Calculated properties

At the level of a mean-field microkinetic model on rev-vdW-DF2 (worse than guessing on published processes), thermal ALD of CuAl2 on Al/Cu-terminated θ-CuAl2(101) from [CuI]3, then Al(C2H5)3 (doses: 10 Pa for 2 s then 100 Pa for 10 s, with 5 s purges) (remark: this model missed its lab check; growth may be false or begin too cold, as the functionals may put it too far downhill; growth from the precursor alone may be false; saturation is unsure, as dense layers rebuild the surface; unlimited, CVD-like growth from an endless supply of gas, off the film's composition, with solid C favoured; growth may be false, as a reactant would probably just condense) shows a net Al growth per cycle at 100 °C of 0.00 atoms/nm² and a net Cu growth per cycle at 100 °C of 17 atoms/nm².

At the level of a mean-field microkinetic model on RPBE//rev-vdW-DF2 (worse than guessing on published processes), ABC-type thermal ALD of Ni<sub>2</sub>Al<sub>3</sub> (A = Ni(CO)<sub>4</sub>, B = Al(N(CH<sub>3</sub>)<sub>2</sub>)3, C = H<sub>2</sub>) on Ni<sub>2</sub>Al<sub>3</sub>(10-11) with Al termination (doses: 10 Pa for 2 s then 100 Pa for 10 s then 100 Pa for 10 s, with 5 s purges) (remark: this model missed its lab check; growth from the precursor alone may be false; the model has no sink for the precursor's carbon, so any that stays limits growth; no growth of Ni2Al3, with solid C favoured; that may be false, as this functional puts deposition too far uphill) shows a net Al growth per cycle at 200 °C of 0.00 atoms/nm², a net Ni growth per cycle at 200 °C of 0.00 atoms/nm², a net Al growth per cycle at 300 °C of 0.00 atoms/nm², a net Ni growth per cycle at 300 °C of 0.00 atoms/nm², a net Al growth per cycle at 400 °C of 0.18 atoms/nm² and a net Ni growth per cycle at 400 °C of 0.00 atoms/nm².

At the level of a mean-field microkinetic model on optB88-vdW//rev-vdW-DF2 (worse than guessing on published processes), RuAl thermal ALD with alternating RuF5 and Al(CH3)3 pulses, RuF5 first, on RuAl(110) with mixed Al–Ru termination (doses: 10 Pa for 2 s then 100 Pa for 10 s, with 5 s purges) (remark: this model missed its lab check; saturation is unsure, as dense layers rebuild the surface; no growth of RuAl, with solid C favoured; that may be false, as this functional puts deposition too far uphill; the outcome rests on a by-product's vapour pressure, which is very unsure) shows a net Al growth per cycle at 400 °C of 0.00 atoms/nm² and a net Ru growth per cycle at 400 °C of 0.00 atoms/nm².